First-principles data

We ran HSE06-D3(BJ) on r2SCAN+rVV10 geometries on a bilayer of α-In2Se3-type In2S3 (fourfold side down) on α-In2Se3-type In2S3 (fourfold side up) in AcBbA AbBcA stacking (under a vertical pressure of 2 GPa, sites lettered from the bottom, anions in capitals) (remark: not checked against measurements; a layer's own planes slip at some shifts, so it may keep its form only by symmetry; sensitive to the layer spacing, which this method didn't relax) and found that its energy (enthalpy) relative to AcBbA BcCaB stacking is 246.08 meV per unit cell.
We ran r2SCAN+rVV10 on the band of the bend of CH bonded to two C and Co (the 2nd highest in wavenumber of 6 such; one mode per cell) at the reacting site after the step CoCp(CO)2 → Co(C5H5)(CO)* + CO* on Ir(111) with no preadsorbed species (lateral cell size 1.0 nm²) (remark: not checked against measurements; the product may have lower forms) and found that its absolute IR intensity A per cell (E-field perpendicular to the surface) is 0.0 km/mol.
When a Si vacancy with added H near the interface of SiO2 on Si(001) (model 2) (2.7 Å into the Si from interface 1) is calculated with r2SCAN (remark: one site in one model; the same calculation in HSE06 missed its lab check), the ε(0/-1) − E_VBM, Si is 0.37 eV.
We ran RPBE//rev-vdW-DF2 on the reaction RuCl2(CO)3* → RuCl(CO)3* + Cl* on Ru/Si-terminated CsCl-type RuSi(110) precovered with 10.3 H per nm² (0.97 nm² cell) and found that its transition-state energy relative to the adsorbed reactant is 0.18 eV, its ETS − E(gas-phase reactant) is 0.05 eV and its change in transition-state energy from the clean surface, with both energies relative to the gas is 1.04 eV.
We ran optB88-vdW//rev-vdW-DF2 on the step MoO₂Br₂* + B* → MoO₂Br* + BBr* on Mo(321) with a preadsorbed B coverage of 16.2 nm⁻² (simulation cell of 1.11 nm² in the surface plane) (remark: the same calculation in rev-vdW-DF2 missed its lab check on clean surfaces' barriers; it may split as it lands; the search may have missed a lower arrangement of the layer) and found that its ETS − EIS, with the reactants adsorbed separately as the initial state is 1.04 eV.
When the Ga-Zn pair (Ga_Al–Zn_Al) in 2H-AlN (charge 0, spin 1/2, about Cs symmetry, nucleus: Ga with 4 N at 1.94 to 1.95 Å, part of the defect, 4.9 Å from the atom with the most spin) is calculated with DD-PBE0 on HSE06 geometries (remark: the isotropic part lacks core polarization), the Fermi contact term for ⁶⁹Ga is -11.2 MHz and the Ga-69 dipolar hyperfine constant A_dip (A∥ = A_iso + 2A_dip) is 3.14 MHz.
When SiH₂Cl₂/IrSi(011) (b < a < c setting, Si-terminated) with 19.1 Ir/nm² preadsorbed (simulation cell of 1.57 nm² in the surface plane) is calculated with rev-vdW-DF2 (remark: the surface itself rearranges; it may split as it lands), the net charge of the adsorbed species by Bader analysis is 0.10 e, the ΔΦ_ads is -0.67 eV and the upper end of the adsorbate's harmonic vibrational spectrum is 2220 cm^-1.
We ran LAK on r2SCAN geometries on an In atom (bonded to 5 O; 2.92 Å from the defect) at interstitial H (charge +1; as a hydroxyl; nearest metals Ga at 2.5 Å, In at 2.6 Å, In at 2.9 Å, In at 3.0 Å and In at 3.1 Å) in amorphous indium-gallium oxide (3:1 In:Ga) (remark: such values missed their lab check, which had only other elements; a learned potential made the glass) and found that its nuclear quadrupole interaction constant C_Q(¹¹⁵In) is 133 MHz.